Simulation summary

Formula  System  Theory  Remark  Net s spin on the atom (in its PAW sphere) [electrons]  Net p spin on the atom (in its PAW sphere) [electrons]  Net d spin on the atom (in its PAW sphere) [electrons]
amorphous InGaZnO4 (cooled at 270 K/ps)  Ga atom (neighbours O at 1.83, 1.85, 1.85 and 1.86 Å; nearest metal Zn at 3.13 Å; 3.06 Å from the defect) at interstitial H (charge 0; as H on metal; nearest metals Zn at 1.7 Å, In at 2.1 Å, Ga at 2.7 Å, Zn at 2.8 Å and Ga at 3.0 Å)  HSE06 on r2SCAN geometries  a learned potential made the glass; the structure isn't a minimum in HSE06; this form is never the stable one in HSE06  -0.001  -0.003  0.001